Task: estimate the r2SCAN shifted to the HSE06 gap result for Ca5N2Se2 (space group C2/m).
Answer: refractive index along the b axis at 589 nm 2.49, a-axis refractive index at 589 nm 2.51 and refractive index along c* at a wavelength of 589 nm 2.55

Task: estimate the DFT (r2SCAN) result for Pd5AuH4 (space group C2/m).
Answer: Pd 4d orbital occupancy per atom 9.3, palladium 4d band centre (filled states only, Fermi level at zero) -2.55 eV, Au 5d orbital occupancy per atom 9.8, gold 5d band centre (filled states only, Fermi level at zero) -3.74 eV, H 1s orbital occupancy per atom 1.1 and hydrogen 1s band centre (filled states only, Fermi level at zero) -7.29 eV

Q: What does r2SCAN+rVV10 give for CHLiO2 (space group C2/c)?
A: The energy spacing of the two uppermost valence bands is 0.00 eV.

Q: What does r2SCAN+rVV10 give for NbIrSe4 (space group Cm)?
A: The Ir 5d orbital occupancy per atom is 7.6, the centre of gravity of the occupied Ir 5d states with respect to the top of the valence band is -3.32 eV, the Nb 4d orbital occupancy per atom is 4.0, the Se 4p orbital occupancy per atom is 4.3 and the centre of gravity of the occupied Se 4p states with respect to the top of the valence band is -3.25 eV.